Task: estimate the r²SCAN result for ScAl$_3$N$_4$ (#38) (biaxial ε$_∥$ = -1%, (010) plane).
Answer: energy relative to the unstrained cell 2.697 meV/atom and mean in-plane stress, positive in tension -3.556 GPa

Q: What does PBEsol give for RbTaF$_6$ (#225) (+3% [111] uniaxial strain)?
A: The energy relative to the unstrained cell is 0.302 meV/atom and the uniaxial stress, positive in tension is 0.130 GPa.